Computed values

At the PET-MAD-S 1.6 (machine-learned potential) level, AlMgN3Si (P2_1) shows a bulk modulus K of 177 GPa.
At the PBEsol level, GaNbZn2 (P4/mmm) shows a V/N of 14.7 A^3/atom.
At the MACE-MPA-0+D3(BJ) (machine-learned potential) level, Be2Hg4SeTe5 (Cm) shows a S-wave velocity of the polycrystalline material of 1.492 km s⁻¹ and a θ_D from elastic constants of 162.5 K.
According to PBEsol, BiCa2Sb2 (Immm) (-1.2% biaxial strain parallel to (100)) has a V/N of 29.1 A^3/atom.
At the HSE06 level, AlAs4In4P (Imm2) shows a longest In bond length in the first coordination shell of 2.635 Å.
At the PBEsol level, WRh3 (P63/mmc) shows an electrical resistivity at 300 K of 19.2 μΩ-cm.
At the MS-PBEl level, Cs2F5Zn (P4/mmm) (-1% biaxial strain parallel to (001)) (remark: doubtful: the average over energy may be far from the value at the Fermi level itself, and can even change the other way) shows an electronic density of states near the Fermi level (within about 0.2 eV) of 0.882 states/eV per atom.
According to HSE06, AlNNb2 (P6_3/mmc) has an electronic density of states near the Fermi level (within about 0.2 eV) of 0.215 states/eV per atom.
At the PET-OMat-S+D3(BJ) (machine-learned potential) level, BaH6OsSr (F-43m) shows a formation energy from the elements of -0.59 eV/atom.
According to PET-MAD-S 1.6 (machine-learned potential), Ca2AuN (R3m) has a lowest optical phonon frequency at Γ (imaginary shown as negative) of 82.58 cm^-1.
At the r2SCAN level, C2SbSiZr4 (P-6m2) shows a calculated band gap of 0.00 eV.
At the WC level, AlAgZn (P-6m2) shows a formation energy from the elements of 0.10 eV/atom.
Experimentally, unstrained AgGaS2 (chalcopyrite, I-42d) has a band gap of 2.7 eV (298 K). According to HSE06, chalcopyrite AgGaS2 (+1.2% uniaxial deformation along [110]) has a calculated direct gap E_g,dir of 2.230 eV, a strain energy per atom of 0.623 meV/atom and a tension-positive uniaxial stress of 0.763 GPa.
According to SOGGA11, Rh2CdHg3 (Cmmm) (+3% uniaxial strain along [010], other dimensions held) has an electronic density of states near the Fermi level (within about 0.2 eV) of 0.426 states/eV per atom, a strain energy per atom of 4.634 meV/atom and a tension-positive uniaxial stress of 3.405 GPa.
At the BEEF-vdW level, As4Ga2In3Sb (R3m) shows a V/N of 29.2 A^3/atom.
At the PET-MAD-S 1.6 (machine-learned potential) level, BaMgPt2Zn (I-4m2) shows a second-order elastic constant C44 of 33.49 GPa, a Poisson's ratio (Hill) of 0.328, a speed of sound (longitudinal, polycrystalline) of 3.433 km s⁻¹, a S-wave velocity of the polycrystalline material of 1.736 km s⁻¹ and a θ_D from elastic constants of 208.1 K.
At the optB86b-vdW level, Si2TaTi (Pmc2_1) (remark: doubtful: it includes the strain energy of another functional's geometry) shows a formation energy from the elements of -0.59 eV/atom.
At the DD-RSH-CAM level, Ga2PoTe4 (I4/m) shows a calculated direct gap E_g,dir of 1.875 eV.
According to optB88-vdW, ordered Sn0.4Si0.6 (R3m) (remark: doubtful: it includes the strain energy of another functional's geometry) has a formation energy from the elements of 0.16 eV/atom.
At the rVV10 level, GaAlTeS2 (Cmc21) (remark: doubtful: the cell and its end members may not have kept one structure) shows a mixing energy relative to GaAlS3 and GaAlTe3 in the Cmc21 structure of 61.83 meV/atom.
At the r2SCAN level, AlLiMoOs (F-43m) (-2.4% biaxial strain parallel to (001)) (remark: without LO-TO splitting) shows a maximum zone-center phonon frequency (no LO-TO splitting) of 489 cm^-1.
According to PBEsol, Ca2CdSe4Te2Zn3 (P1) has a formation energy from the elements of -0.90 eV/atom.
At the PET-OMat-S (machine-learned potential) level, Ag4MgSc (F-43m) shows a bulk modulus K of 74 GPa.
At the PBEsol level, Ba3O9PbZr2 (P-3m1) (-2.25% biaxial strain parallel to (0001), zero out-of-plane strain) (remark: without LO-TO splitting) shows a maximum zone-center phonon frequency (no LO-TO splitting) of 828 cm^-1.